Simulation summary

Ni₃AgAl₄ intermetallic in P4/mmm, neutral Ni antisite on the Ag site, 32-atom supercell; PBEsol; density of states within about 0.4 eV of the Fermi energy 0.390 states/eV per atom
CaLaPdCu intermetallic in F4̄3m, Ba dopant on a La site, on 1 of 8 sublattice sites; HISS; density of states within about 0.4 eV of the Fermi energy 0.532 states/eV per atom
FeGa₅ intermetallic in I4/mcm, Zn dopant on a Ga site (2-fold site), on 1 of 20 sublattice sites; HSE06; density of states within about 0.4 eV of the Fermi energy 0.304 states/eV per atom; spin polarisation in the vicinity of the Fermi level -29.85 %; highest spin magnetic moment among all atomic sites 2.708 Bohr magnetons
Y₆PdPtAg₄ intermetallic in I4/mmm; r²SCAN; density of states within about 0.4 eV of the Fermi energy 0.654 states/eV per atom; formation energy referenced to the P4/mmm phases of Y₃PtAg₂ and Y₃PdAg₂ -3.030 meV per atom